Simulation summary

Compound, Symmetry, System, Method, Remark, Result
Si, -, "Pd on a lattice site, charge +1, spin 1/2, about C3v symmetry, nucleus: Si with 4 Si at 2.35 to 2.36 Å, 3.76 Å from the atom with the most spin, mean of 3 alike", PBEsol on HSE06 geometries, -, spin density integrated over the atom's Voronoi cell 0.031 electrons
4H-SiC, -, "P dopant on a Si site paired with interstitial C, 4H polytype, charge +1, spin 1, on the hexagonal site of Si, about Cs symmetry, nucleus: Si with 4 C at 1.79 to 1.88 Å, 1.79 Å from the atom with the most spin, mean of 2 alike", r2SCAN on HSE06 geometries, -, spin density integrated over the atom's Voronoi cell 0.044 electrons
β-Si3N4, P63/m, "Mn on Si's site, charge +1, spin 1, about Cs symmetry, nucleus: Mn with 4 N at 1.74 to 1.78 Å, part of the defect and with the most spin", HSE06, -, spin density integrated over the atom's Voronoi cell 2.029 electrons; s contribution to the site's PAW-sphere spin magnetisation 0.012 electrons; local p-channel spin population (PAW-sphere projection) 0.008 electrons; N_d↑ − N_d↓ in the atom's PAW sphere 1.987 electrons
monoclinic HfO2, P21/c, "interstitial B, charge 0, spin 1/2, about C1 symmetry, nucleus: Hf with 7 O at 2.04 to 2.23 Å, 2.97 Å from the atom with the most spin", DD-PBE0 on HSE06 geometries, this charge is never the stable one, spin density integrated over the atom's Voronoi cell 0.017 electrons